DFT results

| Crystal | Space group | System | Theory | Remark | Result |
|---|---|---|---|---|---|
| beta-Si$_{3}$N$_{4}$ | - | titanium replacing silicon complexed with a nitrogen vacancy, ground-state configuration in each charge state | hybrid DFT (HSE06) | not checked against measurements | relaxation volume at charge +1, Fermi level at the top of the valence band 0.5 Å3; defect relaxation volume in charge state +1 at E$_{F}$ = E$_{CBM}$ 2.7 Å3; dE_f/dε_∥ ((001) biaxial strain, tension positive, charge state +1, E$_{F}$ = E$_{VBM}$) 9 meV/%; minimum ∂E$_{form}$/∂ε over orientations, uniaxial tension along [100] with lateral relaxation, charge state +1, Fermi level at E$_{v}$ -62 meV/%; max. dE_f/dε over orientations (uniaxial stress ∥ [100], tensile ε > 0, q = +1, E$_{F}$ = E$_{VBM}$) 58 meV/% |
| aqueous oxidation of the Si-H bond of SiH2(NH2)-H (a cluster model of hydrogen-rich nitride or polysilazane) by peracetic acid | - | 3 extra explicit H2O, [etchant] = 1 M, multistep oxidation pathway | r2SCAN-D4/SMD//B3LYP-D4 | this method missed its lab check | free energy of the pre-reaction complex with respect to the isolated reactants at 25 °C 17.2 kJ/mol; free energy of the adduct intermediate relative to the isolated reactants at 25 °C -25.3 kJ/mol; ΔG(TS2) vs. separated reactants (H–O forming, Si–H and O–O breaking, 25 °C) -4.3 kJ/mol; relative Gibbs energy of the post-reaction complex (25 °C, separated reactants as zero) -455.1 kJ/mol |
| wurtzite AlN | P6$_{3}$mc, no. 186 | lithium replacing aluminum complexed with silicon replacing aluminum, charge 0, spin 1/2, about C1 symmetry, nucleus: Al with 4 N at 1.87 to 1.91 Å, 1.89 Å from the atom with the most spin, the higher in isotropic coupling's size of 2 such | DD-PBE0 on HSE06 geometries | the isotropic part lacks core polarization | isotropic component of the aluminum-27 hyperfine interaction -26.4 MHz; ²⁷Al dipolar hyperfine coupling b (A$_{∥}$ = a$_{iso}$ + 2b) 1.00 MHz |
| H$_{2}$O* on Al-terminated Ni$_{2}$Al$_{3}$(10$\bar{1}$1) | - | - | rev-vdW-DF2 | this method missed its lab check | E$_{ads}$ (negative if bound) -0.74 eV |